First-principles data

[harmonic transition-state theory on optB88-vdW//rev-vdW-DF2] conversion of adsorbed RuO(OH) and adsorbed hydrogen into adsorbed RuO and adsorbed H2O on Ru(0001) (remark: the same calculation in rev-vdW-DF2 missed its lab check on barriers; the saddle is only one stage's, and another may be higher; DFT didn't follow the whole path; the saddle is mainly another motion than the bond's breaking): log10 of the site-normalized forward rate constant in s⁻¹ at unit coverages, 200 °C = 0.4, log10 of the site-normalized forward rate constant in s⁻¹ at unit coverages, 300 °C = 2.8, log10 of the site-normalized forward rate constant in s⁻¹ at unit coverages, 400 °C = 4.4, log10(k_rev/s⁻¹) at 300 °C, per site at unit coverages = 8.6
[harmonic transition-state theory on rev-vdW-DF2] surface reaction MoOCl4(ads) + AlH3(ads) → AlH3Cl(ads) + MoOCl3(ads) on Mo(110) (remark: this method missed its lab check on barriers; the barrier may be far too high, as the path may not begin at the reactant's lowest pose; only an estimate, as no saddle converged): log10 of the site-normalized forward rate constant in s⁻¹ at unit coverages, 200 °C = 4.9, log10 of the site-normalized forward rate constant in s⁻¹ at unit coverages, 300 °C = 6.1, log10 of the site-normalized forward rate constant in s⁻¹ at unit coverages, 400 °C = 7.0
[harmonic transition-state theory on rev-vdW-DF2] HCOOH* → HCO* + OH* on CH2CHCH2-precovered Rh(111) (3.0 CH2CHCH2/nm²), 1.01 nm² cell (remark: this method missed its lab check on clean surfaces' barriers): log10 k_fwd (s⁻¹) at 200 °C = 9.9, log10 k_fwd (s⁻¹) at 300 °C = 10.4, log10 k_fwd (s⁻¹) at 400 °C = 10.7, log10(k_rev/s⁻¹) at 300 °C, per site at unit coverages = 8.3
[harmonic transition-state theory on RPBE//rev-vdW-DF2] decomposition of surface-bound CHCHCHC to surface-bound CCHCHC and hydrogen adatom on Ir(111): log10 k_fwd (s⁻¹) at 200 °C = 10.3, log10 k_fwd (s⁻¹) at 300 °C = 10.8, log10 k_fwd (s⁻¹) at 400 °C = 11.2, log10(k_rev/s⁻¹) at 300 °C, per site at unit coverages = 7.7